Computed values

Q: What does r2SCAN give for Ag$_3$Na$_2$O$_8$Sb (space group R-3)?
A: The density is 5.24 g/cm³, the energy above competing phases is 34 meV/atom and the cohesive energy is 3.47 eV/atom.

Task: estimate the PBE result for Ni$_2$PdPt (space group I4/mmm).
Answer: density 13.06 g/cm³, energy above competing phases 20 meV/atom, cohesive energy 4.73 eV/atom and states at Fermi level 1.54 per eV per atom

Q: What does PBE give for NbCo2Si2 (space group I4/mmm)?
A: The density is 6.89 g/cm³, the energy above competing phases is 130 meV/atom, the cohesive energy is 5.79 eV/atom and the states at Fermi level is 0.49 per eV per atom.

Q: What does r2SCAN+rVV10 give for Cs2HgBr4 (space group P21/c)?
A: The density is 4.76 g/cm³, the energy above competing phases is 3 meV/atom and the cohesive energy is 2.61 eV/atom.

Q: What does r2SCAN give for zinc disulfate (ZnS$_2$O$_7$) (space group P2$_1$)?
A: The density is 3.03 g/cm³, the energy above competing phases is -48 meV/atom and the cohesive energy is 4.16 eV/atom.

Task: estimate the r2SCAN+rVV10 result for K2HgI4 (space group Fd-3m).
Answer: density 4.18 g/cm³, energy above competing phases 54 meV/atom and cohesive energy 2.26 eV/atom
Measurements on K2HgI4 (phase not stated) find a density of 4.29 g/cm³ (298 K).

Task: estimate the r2SCAN result for C$_2$Ni$_4$Zr (space group P4$_2$/mnm).
Answer: density 8.36 g/cm³, cohesive energy 5.68 eV/atom and states at Fermi level 0.807 per eV per atom

Q: What does r2SCAN give for BaCuFeSe3 (space group C2221, #20)?
A: The density is 5.46 g/cm³, the energy above competing phases is -28 meV/atom and the cohesive energy is 4.10 eV/atom.

Q: What does r2SCAN+rVV10 give for polonium diiodide (PoI$_2$) (space group C2/m)?
A: The density is 6.15 g/cm³, the energy above competing phases is 72 meV/atom and the cohesive energy is 1.91 eV/atom.

Q: What does PBE give for Ba3Al2Ge2 (space group Immm)?
A: The density is 4.49 g/cm³, the energy above competing phases is -24 meV/atom, the cohesive energy is 3.35 eV/atom and the states at Fermi level is 0.43 per eV per atom.

Q: What does r2SCAN give for RbBi2F7 (space group P-3m1)?
A: The density is 6.83 g/cm³, the energy above competing phases is 76 meV/atom and the cohesive energy is 3.79 eV/atom.

Task: estimate the r2SCAN result for AlB$_2$Ir$_4$RhY$_2$ (space group P4/mbm).
Answer: density 12.86 g/cm³, energy above competing phases 24 meV/atom, cohesive energy 6.71 eV/atom and states at Fermi level 0.19 per eV per atom

Q: What does r2SCAN give for Cu$_2$LiP (space group Cmcm)?
A: The density is 4.88 g/cm³, the cohesive energy is 3.51 eV/atom and the states at Fermi level is 0.283 per eV per atom.

Q: What does r2SCAN give for Mg$_2$SeTe (space group R-3m)?
A: The density is 4.53 g/cm³, the energy above competing phases is 76 meV/atom and the cohesive energy is 3.25 eV/atom.

Task: estimate the r2SCAN result for YIrPb (space group P-62m).
Answer: density 12.30 g/cm³, energy above competing phases 24 meV/atom, cohesive energy 5.36 eV/atom and states at Fermi level 0.56 per eV per atom

Q: What does r2SCAN give for Be$_3$O$_4$Zn (space group P6$_3$mc)?
A: The density is 4.07 g/cm³ and the cohesive energy is 5.60 eV/atom.